| compound | space group | system | functional | remark | density of states within about 0.2 eV of the Fermi level [states/eV per atom] |
|---|---|---|---|---|---|
| Ti3Pb | P63/mmc, No. 194 | - | DFT-LDA | - | 1.091 |
| Au2Sc | - | (001) thin film, roughly 13 Å in thickness, outermost Au sites occupied by Ag | RPBE | doubtful | 0.569 |
| ZnCu2 | C2/m, No. 12 | (100) face, 15.7-Å-thick slab | DFT-LDA | - | 0.315 |
| CdHgScNa | P4mm, No. 99 | (110) face, 9.8-Å-thick slab | revPBE | doubtful | 0.867 |